Simulation summary

crystal	symmetry	theory	result
In4NAs3	Pmm2	LDA	density of states within about 0.4 eV of the Fermi level 0.080 states/eV per atom
TaVPd2	P4mm	optPBE-vdW	density of states within about 0.4 eV of the Fermi level 0.918 states/eV per atom; energy of mixing from TaPd and VPd in the P4/nmm structure 8.532 meV/atom